Formula  Case  Method  Remark  log10 k∞ (s⁻¹), upper bound, 200 °C  log10 k∞ (s⁻¹), upper bound, 300 °C  log10 k∞ (s⁻¹), upper bound, 400 °C
the gas-phase reaction Cu(hfac)(CNMe) → Cu(hfac) + CNMe  CNMe: methyl isocyanide, hfac: hexafluoroacetylacetonato  a collision-limit estimate on CCSD(T)//PBE0-D3(BJ)  not checked against measurements  -4.4  -0.6  2.0
gas-phase reaction InMeCl2 → InMeCl + Cl  -  a collision-limit estimate on ωB97M-V//PBE0-D3(BJ)  not checked against measurements  -25.6  -18.1  -12.8
the gas-phase reaction Ti(iBu)(OMe)3 → Ti(OMe)3 + iBu  -  a collision-limit estimate on r2SCAN-D4//PBE0-D3(BJ)  not checked against measurements  -2.9  1.5  4.5
the gas-phase reaction AlMe2F → AlMe2 + F  -  a collision-limit estimate on ωB97M(2)//PBE0-D3(BJ)  not checked against measurements  -57.3  -44.4  -35.3
gas-phase reaction Ir(hfac)(C2H4)2 → Ir(C2H4)2 + hfac  hfac: hexafluoroacetylacetonato  a collision-limit estimate on CCSD(T)//PBE0-D3(BJ)  not checked against measurements  -22.9  -15.1  -9.7
gas-phase reaction MgClI → MgCl + I  -  a collision-limit estimate on PBE0-D3(BJ)  not checked against measurements  -19.1  -13.0  -8.6
the gas-phase reaction SeMe(iBu) → SeMe + iBu  -  a collision-limit estimate on ωB97M-V//PBE0-D3(BJ)  not checked against measurements  -9.1  -4.1  -0.7
gas-phase reaction YCp3(py) → YCp3 + pyridine  py: pyridine  a collision-limit estimate on PBE0-D3(BJ)  not checked against measurements  10.6  11.9  12.8